Rb2PbHfSe4 in P1 by r²SCAN => energy relative to the P2/m order -10.55 meV/atom